CaLaAl3O7 (space group P21, no. 4) by DFT-r2SCAN → second-order elastic constant C46 3.5 GPa
SrY2Te4 (space group Pnma) by r²SCAN+rVV10 → hole effective mass along the a axis 0.27 m₀, effective hole mass along the crystallographic c axis 0.88 m₀, hole effective mass along [010] 1.6 m₀
Cs2PtVS4 (space group Fddd, no. 70) by r²SCAN+rVV10 → V–S nearest-neighbor distance 2.19 Å, Pt–S nearest-neighbor distance 2.36 Å, Cs–S nearest-neighbor distance 3.47 Å
TlSr2CoO5 (space group Cmc21, no. 36) by r²SCAN+U shifted to the HSE06 gap → direct absorption onset at α = 1 μm⁻¹ 2.98 eV, theoretical excess of the optical onset over the energy gap 0.37 eV, direct absorption onset at α = 10 μm⁻¹ 3.21 eV, 589 nm absorption coefficient due to k-conserving transitions 0.00 per μm, photovoltaic efficiency limit of a 0.5 μm film from direct optical transitions 4.5 %